DFT results

ordered Ge$_{0.5}$Si$_{3.5}$C (Imm2), +1.5% shear strain between [010] and [001] | r2SCAN+SOC | calculated band gap E$_{g}$ 0.0 eV
Al2SeSCl2 (Pm), -2.4% uniaxial strain along [010] | TASK | calculated smallest direct gap 5.342 eV
NbCoNiAl (F-43m) | SOGGA11 | net magnetization 0.2 Bohr magnetons per atom
Ca$_{5}$Mg$_{4}$Al (P4/mmm) | PET-OMAD-S (machine-learned potential) | lowest q = 0 optical phonon frequency ν$_{opt}$ (minus sign if imaginary) 61.70 cm⁻¹